Simulation summary

Crystal, Space group, System, Functional, Remark, Result
Cr5Ge3, I4/mcm, dilute limit of Nb doping, r2SCAN, it replaces Cr, solution enthalpy at the solid solubility limit 0.17 eV; ΔV 3.3 Å³ per solute atom; solute magnetic moment 0.3 μ_B
BaZnAsF, P4/nmm, "O on As's site, in the growth that favours it most", r2SCAN with HSE06 band edges, -, midgap formation energy 1.53 eV